{"compound": "P42/nmc-phase HfO2 whose cation sites are 6.25% Mg and whose O sites are 3.12% vacant, the vacancies compensating the dopant", "system": "0% biaxial strain relative to the polar phase's (111) plane, lowest-energy orientation for this phase, one Hf30Mg2O62 SQS cell", "method": "r²SCAN+rVV10", "remark": "the tetragonal cell is distorted, and is tetragonal only on average", "average Bader charge per Mg atom [e]": 1.76}